Relaxed structures from a DFT study of Be on Al's site at the Sb core of the 30° Shockley partial in AlSb (F-43m)

They can include metastable forms and reference structures, such as a clean host or a free molecule. Learned potentials proposed many of the starting structures, and made any amorphous part.

The defect in the dipole's cell (Al287BeSb288), relaxed in r2SCAN:
576
Lattice="23.3494 -21.4254 1.0394 22.1577 21.4254 -0.9375 0 0 17.4789" pbc="T T T"
Sb 13.61 10.25 -0.4
Al 16.153 11.131 -0.263
Al 31.313 11.211 -0.329
Sb 18.727 6.681 -0.212
Sb 26.318 6.679 -0.178
Al 21.257 7.563 -0.176
Al 28.834 7.576 -0.236
Sb 21.229 10.239 -0.192
Sb 28.814 10.248 -0.242
Al 23.756 11.123 -0.187
Sb 16.183 13.814 -0.235
Al 18.723 14.699 -0.16
Al 26.286 14.683 -0.183
Sb 23.872 3.11 -0.09
Al 18.793 4.007 -0.138
Al 26.388 4.005 -0.116
Sb 23.761 13.8 -0.149
Sb 18.793 17.377 -0.065
Sb 26.308 17.361 -0.1
Al 16.557 0.442 0.048
Al 23.998 0.436 0.041
Al 21.333 18.282 -0.041
Sb 14.108 -0.517 0.136
Al 14.076 -3.212 0.302
Al 29.268 -3.117 0.255
Sb 31.91 -7.56 0.422
Sb 34.462 -3.909 0.417
Be 11.685 -6.844 0.504
Al 34.442 -6.613 0.525
Sb 11.708 -4.405 0.505
Sb 9.311 -7.571 0.636
Al 6.66 -3.163 0.768
Al 37.023 -3.065 0.91
Sb 6.702 -0.466 0.93
Al 4.258 0.483 1.043
Sb 44.901 -0.461 1.165
Al 42.401 0.45 1.234
Sb 4.611 3.141 1.317
Sb 37.194 -0.405 1.373
Al 7.182 4.006 1.392
Sb 7.239 6.688 1.494
Al 37.576 4.088 1.616
Sb 37.617 6.749 1.658
Al 9.79 7.547 1.701
Sb 12.438 3.066 1.826
Sb 35.072 3.258 1.813
Al 32.587 7.636 1.805
Sb 32.573 10.29 1.822
Al 12.343 11.172 1.761
Sb 14.909 6.68 1.868
Sb 30.096 6.684 1.94
Sb 17.429 10.247 1.935
Al 27.538 11.121 1.945
Sb 10.443 -0.701 1.992
Al 14.963 4 1.952
Al 30.16 4.01 2.007
Sb 22.526 6.674 2.017
Al 17.445 7.568 1.959
Al 25.049 7.561 2.006
Sb 25.018 10.233 1.993
Al 19.963 11.13 1.99
Sb 19.981 13.809 2.029
Sb 27.551 13.79 1.976
Al 22.511 14.697 2.045
Sb 32.74 -0.452 2.121
Sb 20.073 3.114 2.069
Sb 27.653 3.11 2.072
Al 22.596 4 2.082
Sb 22.564 17.376 2.139
Al 25.091 18.278 2.11
Sb 25.3 -0.457 2.221
Al 12.816 0.435 2.248
Al 20.23 0.444 2.244
Al 27.812 0.437 2.183
Sb 17.725 -0.454 2.292
Sb 20.4 -18.295 2.394
Al 22.921 -17.388 2.355
Sb 22.991 -14.712 2.441
Al 22.983 -6.688 2.449
Sb 22.925 -4.014 2.376
Al 17.86 -3.13 2.402
Al 25.447 -3.129 2.382
Al 17.969 -13.797 2.506
Al 25.52 -13.822 2.451
Sb 17.971 -11.129 2.533
Sb 25.545 -11.145 2.483
Al 28.078 -10.26 2.53
Al 20.487 -10.245 2.484
Sb 20.463 -7.572 2.465
Sb 28.07 -7.582 2.501
Al 15.352 -6.725 2.538
Sb 15.365 -4.042 2.489
Sb 30.563 -4.011 2.482
Al 33.089 -3.076 2.534
Sb 12.831 -7.569 2.553
Al 30.603 -6.688 2.583
Al 10.429 -3.331 2.571
Al 35.053 0.721 2.625
Sb 33.165 -11.18 2.69
Al 12.927 -10.219 2.661
Sb 35.715 -7.555 2.741
Al 7.924 -6.777 2.781
Sb 7.902 -4.107 2.899
Al 38.264 -6.7 2.979
Al 8.177 0.441 2.996
Sb 38.324 -4.019 3.071
Al 40.886 -3.142 3.166
Sb 3.083 -0.463 3.234
Al 0.592 0.458 3.3
Sb 41.15 -0.471 3.4
Al 38.652 0.404 3.511
Sb 8.504 3.073 3.56
Sb 38.801 3.105 3.753
Al 11.079 3.908 3.943
Sb 11.074 6.614 3.916
Al 36.361 7.633 3.857
Al 33.869 4.186 4.007
Sb 33.828 6.823 3.996
Al 13.608 7.552 4.029
Sb 13.611 10.249 3.971
Al 31.317 11.149 4.026
Al 28.835 7.574 4.128
Sb 28.802 10.244 4.123
Al 16.15 11.137 4.108
Sb 16.174 13.822 4.139
Sb 16.253 3.111 4.178
Sb 31.426 3.109 4.179
Al 18.788 4 4.235
Sb 18.723 6.677 4.159
Sb 26.32 6.674 4.189
Al 21.254 7.562 4.194
Sb 21.232 10.239 4.176
Al 23.76 11.127 4.181
Sb 23.779 13.806 4.215
Al 18.715 14.7 4.215
Al 26.308 14.693 4.174
Al 31.52 0.414 4.331
Sb 23.873 3.109 4.276
Al 26.386 4.001 4.25
Sb 18.773 17.379 4.317
Sb 26.35 17.375 4.264
Al 21.311 18.281 4.334
Sb 21.532 -0.454 4.417
Sb 29.019 -0.46 4.413
Al 16.401 0.444 4.445
Al 24.036 0.438 4.397
Sb 24.166 -18.288 4.535
Al 26.704 -17.386 4.548
Al 19.144 -17.394 4.594
Sb 26.781 -14.709 4.64
Al 21.73 -13.819 4.634
Sb 24.254 -7.578 4.643
Al 19.187 -6.694 4.648
Sb 19.142 -4.02 4.582
Sb 26.728 -4.022 4.59
Al 21.652 -3.127 4.552
Al 29.254 -3.122 4.632
Sb 13.875 -0.477 4.561
Sb 19.212 -14.716 4.675
Al 29.322 -13.825 4.708
Sb 21.748 -11.142 4.666
Sb 29.359 -11.142 4.729
Al 24.272 -10.254 4.664
Al 16.71 -10.247 4.729
Sb 16.673 -7.581 4.703
Al 26.784 -6.697 4.672
Al 14.091 -3.152 4.664
Sb 14.201 -11.137 4.81
Al 31.899 -10.252 4.849
Sb 31.915 -7.557 4.792
Al 11.653 -6.719 4.809
Sb 34.482 -3.906 4.782
Al 34.45 -6.613 4.891
Sb 11.586 -4.015 4.877
Sb 9.14 -7.611 4.994
Al 6.724 -3.166 5.122
Sb 6.98 -0.48 5.237
Al 35.112 0.72 5.24
Al 37.064 -3.098 5.26
Al 4.453 0.451 5.372
Sb 44.821 -0.461 5.56
Al 42.323 0.453 5.641
Sb 37.429 -0.472 5.722
Sb 4.641 3.125 5.676
Al 7.2 3.998 5.739
Sb 7.249 6.683 5.851
Al 37.602 4.092 5.953
Sb 37.623 6.753 6.023
Sb 35.114 3.236 6.137
Al 9.796 7.547 6.064
Al 12.343 11.174 6.13
Sb 12.399 3.044 6.219
Sb 14.898 6.664 6.242
Al 32.581 7.637 6.209
Sb 32.566 10.292 6.211
Al 14.943 3.978 6.331
Al 30.149 4.013 6.345
Sb 30.089 6.687 6.309
Al 17.437 7.558 6.329
Sb 17.426 10.24 6.301
Al 27.536 11.111 6.319
Sb 20.08 3.115 6.436
Sb 27.644 3.109 6.442
Sb 22.528 6.674 6.385
Al 25.05 7.558 6.373
Sb 25.015 10.231 6.363
Al 19.962 11.125 6.358
Sb 19.986 13.804 6.393
Sb 27.525 13.782 6.357
Al 22.518 14.696 6.407
Sb 32.958 -0.392 6.475
Al 22.601 4 6.451
Sb 22.573 17.375 6.496
Al 25.099 18.283 6.463
Sb 17.757 -0.457 6.594
Sb 25.268 -0.461 6.612
Al 20.256 0.445 6.577
Al 27.769 0.436 6.584
Al 22.908 -17.386 6.729
Sb 20.383 -18.293 6.769
Sb 22.985 -14.71 6.813
Al 25.514 -13.814 6.823
Sb 20.457 -7.572 6.838
Al 22.979 -6.69 6.822
Sb 15.374 -4.041 6.837
Sb 22.92 -4.016 6.752
Sb 30.588 -3.988 6.846
Al 17.872 -3.131 6.757
Al 25.441 -3.132 6.756
Al 12.665 0.421 6.803
Al 17.975 -13.796 6.873
Sb 17.974 -11.128 6.906
Sb 25.546 -11.137 6.852
Al 28.081 -10.252 6.903
Al 20.489 -10.245 6.856
Sb 28.079 -7.571 6.871
Al 15.418 -6.717 6.9
Al 33.12 -3.042 6.891
Al 12.938 -10.283 7.006
Sb 12.915 -7.625 6.986
Al 30.615 -6.672 6.95
Sb 33.167 -11.181 7.057
Sb 35.711 -7.553 7.114
Al 7.883 -6.772 7.206
Al 10.382 -3.291 7.18
Sb 7.868 -4.11 7.306
Al 38.258 -6.696 7.361
Sb 38.306 -4.013 7.469
Al 40.865 -3.131 7.55
Sb 3.128 -0.455 7.526
Al 0.63 0.459 7.615
Al 8.006 0.479 7.553
Sb 10.371 -0.673 7.807
Sb 41.056 -0.453 7.823
Al 38.549 0.48 7.97
Sb 8.464 3.11 7.952
Sb 38.781 3.156 8.138
Al 36.362 7.625 8.23
Al 11.056 3.923 8.326
Sb 11.065 6.624 8.289
Sb 13.611 10.251 8.34
Al 33.867 4.063 8.351
Sb 33.853 6.732 8.357
Al 13.604 7.555 8.399
Al 31.3 11.142 8.41
Sb 16.274 3.112 8.545
Sb 31.391 3.136 8.538
Sb 18.729 6.685 8.528
Al 28.827 7.559 8.503
Sb 21.231 10.24 8.547
Sb 28.793 10.23 8.497
Al 16.154 11.131 8.476
Sb 16.185 13.815 8.505
Al 31.605 0.473 8.619
Sb 23.87 3.107 8.65
Al 18.798 4.011 8.601
Al 26.385 3.999 8.624
Sb 26.311 6.671 8.562
Al 21.259 7.565 8.563
Al 23.758 11.124 8.552
Sb 23.761 13.801 8.59
Al 18.726 14.699 8.58
Al 26.283 14.686 8.556
Sb 26.303 17.363 8.639
Sb 29.096 -0.45 8.748
Sb 18.793 17.378 8.674
Al 21.334 18.282 8.698
Sb 21.486 -0.452 8.8
Al 23.998 0.434 8.781
Al 16.57 0.454 8.788
Sb 24.175 -18.289 8.895
Al 26.714 -17.388 8.904
Al 21.64 -3.125 8.924
Sb 14.117 -0.493 8.876
Al 19.142 -17.387 8.973
Sb 19.21 -14.71 9.049
Sb 26.785 -14.712 9
Al 21.729 -13.817 9.007
Sb 21.751 -11.14 9.037
Al 24.275 -10.252 9.035
Sb 24.258 -7.575 9.013
Al 19.188 -6.69 9.025
Al 26.788 -6.691 9.04
Sb 19.127 -4.014 8.958
Sb 26.738 -4.014 8.957
Al 14.141 -3.177 9.039
Al 29.268 -3.117 8.994
Al 29.328 -13.836 9.071
Sb 29.36 -11.15 9.096
Al 16.705 -10.251 9.101
Sb 16.673 -7.58 9.093
Sb 14.188 -11.133 9.198
Al 31.898 -10.256 9.217
Sb 31.91 -7.56 9.162
Al 11.693 -6.873 9.239
Sb 11.71 -4.241 9.245
Sb 34.462 -3.909 9.157
Al 34.442 -6.613 9.264
Sb 9.139 -7.629 9.378
Al 6.652 -3.156 9.506
Al 37.023 -3.065 9.649
Sb 6.699 -0.461 9.668
Al 4.252 0.484 9.781
Sb 44.901 -0.461 9.904
Al 42.402 0.45 9.974
Sb 37.193 -0.405 10.112
Sb 4.61 3.142 10.056
Al 7.179 4.009 10.131
Sb 7.238 6.69 10.234
Al 37.575 4.092 10.358
Sb 37.615 6.753 10.405
Al 9.79 7.547 10.441
Al 32.588 7.627 10.548
Al 12.343 11.172 10.501
Sb 12.439 3.07 10.566
Sb 35.071 3.26 10.553
Sb 14.91 6.682 10.608
Sb 32.569 10.285 10.575
Sb 10.439 -0.679 10.735
Al 14.966 4.003 10.693
Al 30.16 4.007 10.747
Sb 30.095 6.682 10.681
Al 17.446 7.569 10.699
Al 25.048 7.559 10.747
Sb 17.43 10.248 10.674
Sb 25.016 10.233 10.734
Al 19.965 11.131 10.73
Al 27.537 11.116 10.693
Sb 27.529 13.787 10.725
Sb 20.074 3.115 10.809
Sb 27.653 3.109 10.812
Al 22.596 4 10.823
Sb 22.526 6.674 10.757
Sb 19.983 13.81 10.769
Al 22.515 14.697 10.788
Sb 32.74 -0.452 10.861
Al 27.811 0.436 10.923
Sb 22.564 17.376 10.879
Al 25.09 18.279 10.853
Sb 17.727 -0.452 11.033
Sb 25.3 -0.458 10.961
Al 12.821 0.441 10.995
Al 20.233 0.445 10.985
Sb 20.4 -18.295 11.134
Al 22.92 -17.388 11.094
Sb 22.924 -4.014 11.117
Al 17.87 -3.127 11.146
Al 25.447 -3.129 11.122
Sb 22.991 -14.712 11.181
Al 17.969 -13.798 11.247
Al 25.52 -13.822 11.19
Sb 25.545 -11.145 11.222
Al 20.489 -10.245 11.225
Sb 20.46 -7.572 11.212
Sb 28.07 -7.582 11.24
Al 22.981 -6.688 11.191
Sb 15.371 -4.035 11.243
Sb 30.562 -4.011 11.221
Sb 17.973 -11.13 11.276
Al 28.078 -10.26 11.27
Al 15.414 -6.713 11.295
Al 30.603 -6.688 11.322
Al 33.089 -3.076 11.273
Sb 33.165 -11.18 11.429
Al 12.939 -10.281 11.419
Al 10.409 -3.295 11.367
Al 35.053 0.721 11.365
Sb 12.914 -7.621 11.466
Sb 35.715 -7.555 11.48
Al 7.888 -6.761 11.587
Sb 7.89 -4.095 11.642
Al 38.265 -6.7 11.718
Al 8.167 0.45 11.738
Sb 38.324 -4.019 11.81
Al 40.887 -3.142 11.905
Sb 3.083 -0.462 11.975
Al 0.592 0.458 12.039
Sb 41.151 -0.472 12.139
Al 38.652 0.404 12.25
Sb 8.502 3.079 12.3
Sb 38.801 3.105 12.492
Al 36.361 7.634 12.611
Al 11.079 3.908 12.685
Al 33.869 4.186 12.748
Sb 11.074 6.614 12.656
Sb 33.828 6.824 12.742
Sb 13.611 10.249 12.711
Al 13.608 7.552 12.769
Al 16.15 11.137 12.848
Al 31.318 11.149 12.787
Sb 16.253 3.111 12.919
Sb 31.426 3.109 12.92
Sb 18.723 6.677 12.899
Sb 26.32 6.675 12.929
Al 21.254 7.562 12.935
Al 28.835 7.574 12.871
Sb 21.233 10.239 12.917
Sb 28.803 10.244 12.868
Al 23.761 11.128 12.924
Sb 16.174 13.822 12.878
Al 26.308 14.694 12.935
Sb 23.873 3.11 13.016
Al 18.788 4 12.975
Al 26.386 4.001 12.991
Sb 23.779 13.806 12.961
Al 18.715 14.7 12.955
Sb 26.349 17.376 13.007
Al 24.036 0.438 13.137
Al 31.52 0.414 13.071
Sb 18.773 17.379 13.057
Al 21.311 18.281 13.075
Sb 21.532 -0.454 13.158
Sb 29.019 -0.459 13.153
Al 16.401 0.444 13.187
Sb 24.165 -18.288 13.275
Al 19.144 -17.394 13.334
Al 26.704 -17.385 13.289
Sb 19.143 -4.019 13.328
Sb 26.728 -4.022 13.329
Al 21.653 -3.127 13.293
Sb 13.875 -0.478 13.304
Sb 19.212 -14.716 13.415
Sb 26.781 -14.709 13.379
Al 21.73 -13.819 13.373
Al 29.322 -13.825 13.449
Sb 21.748 -11.142 13.407
Al 24.273 -10.254 13.403
Sb 24.255 -7.578 13.383
Al 19.188 -6.693 13.4
Al 26.784 -6.697 13.411
Al 14.092 -3.152 13.424
Al 29.254 -3.122 13.371
Sb 29.359 -11.141 13.468
Al 16.71 -10.247 13.471
Sb 16.674 -7.58 13.478
Sb 31.915 -7.557 13.531
Sb 34.482 -3.906 13.521
Sb 14.202 -11.136 13.587
Al 31.899 -10.252 13.589
Al 34.45 -6.613 13.63
Sb 11.587 -4.013 13.641
Al 11.655 -6.718 13.68
Sb 9.139 -7.611 13.76
Al 6.722 -3.164 13.879
Al 37.064 -3.098 13.999
Sb 6.98 -0.478 13.98
Al 35.112 0.72 13.98
Al 4.453 0.452 14.114
Sb 44.822 -0.461 14.3
Al 42.323 0.453 14.381
Sb 4.641 3.126 14.416
Sb 37.429 -0.472 14.461
Al 7.2 3.998 14.483
Sb 7.249 6.682 14.592
Al 37.602 4.09 14.694
Sb 37.626 6.749 14.77
Al 9.796 7.547 14.804
Sb 35.115 3.236 14.878
Al 12.343 11.174 14.87
Sb 12.397 3.04 14.959
Sb 14.896 6.662 14.982
Al 32.581 7.647 14.952
Sb 17.425 10.239 15.041
Sb 32.573 10.3 14.965
Al 14.941 3.975 15.072
Al 30.149 4.016 15.085
Sb 22.529 6.674 15.125
Sb 30.091 6.69 15.05
Al 17.436 7.557 15.069
Al 25.052 7.559 15.114
Sb 25.017 10.231 15.104
Al 19.961 11.124 15.098
Al 27.538 11.116 15.067
Sb 19.984 13.803 15.133
Sb 27.544 13.784 15.108
Sb 32.958 -0.392 15.215
Sb 20.079 3.114 15.176
Sb 27.645 3.111 15.182
Al 22.601 4 15.191
Al 22.515 14.696 15.15
Sb 22.573 17.375 15.236
Al 25.1 18.283 15.208
Sb 17.755 -0.46 15.335
Al 20.253 0.444 15.318
Al 27.769 0.438 15.324
Sb 25.269 -0.461 15.352
Sb 20.384 -18.294 15.509
Al 22.908 -17.386 15.468
Sb 22.921 -4.015 15.493
Al 17.862 -3.135 15.501
Al 25.442 -3.131 15.495
Sb 22.986 -14.71 15.552
Al 17.975 -13.794 15.613
Al 25.514 -13.814 15.562
Sb 25.546 -11.137 15.592
Al 28.081 -10.252 15.642
Al 20.488 -10.245 15.597
Sb 20.462 -7.572 15.584
Sb 28.08 -7.571 15.61
Al 22.982 -6.69 15.563
Sb 15.368 -4.049 15.591
Sb 30.588 -3.988 15.585
Al 33.12 -3.042 15.63
Al 12.661 0.416 15.55
Sb 17.973 -11.126 15.65
Al 15.354 -6.731 15.659
Al 30.616 -6.672 15.689
Sb 33.167 -11.18 15.797
Al 12.928 -10.216 15.766
Sb 12.841 -7.568 15.902
Sb 35.71 -7.553 15.853
Al 7.917 -6.785 16.009
Sb 7.874 -4.117 16.048
Al 10.403 -3.325 15.976
Al 38.258 -6.696 16.1
Sb 38.305 -4.013 16.209
Al 40.865 -3.132 16.289
Sb 3.129 -0.455 16.268
Al 8.017 0.469 16.297
Al 0.631 0.459 16.355
Sb 10.377 -0.693 16.551
Sb 41.057 -0.454 16.563
Al 38.549 0.478 16.71
Sb 8.466 3.103 16.691
Sb 38.783 3.153 16.877
Sb 11.065 6.623 17.029
Al 36.359 7.634 16.969
Al 11.056 3.922 17.065
Al 33.867 4.065 17.091
Sb 33.853 6.733 17.097
Al 13.603 7.554 17.139
Sb 16.269 3.103 17.285
Sb 31.391 3.136 17.277
Al 31.605 0.474 17.358
Sb 21.486 -0.451 17.539
Sb 29.097 -0.449 17.487
Sb 24.176 -18.289 17.634
Al 26.714 -17.388 17.644
Al 19.142 -17.388 17.712
Sb 26.785 -14.712 17.739
Al 21.73 -13.817 17.746
Sb 19.127 -4.014 17.697
Sb 26.739 -4.014 17.696
Al 21.639 -3.125 17.663
Sb 19.211 -14.71 17.788
Al 29.328 -13.836 17.811
Sb 21.752 -11.141 17.777
Sb 29.36 -11.15 17.836
Al 24.276 -10.252 17.775
Al 16.695 -10.243 17.841
Sb 16.665 -7.573 17.832
Sb 24.262 -7.575 17.752
Al 19.178 -6.691 17.764
Al 26.791 -6.69 17.779
Sb 14.18 -11.127 17.938
Al 31.898 -10.256 17.957
